Simulation summary

Co2InNi [Cmmm, orthorhombic]; MACE-MPA-0 (machine-learned potential); formation energy 0.26 eV per atom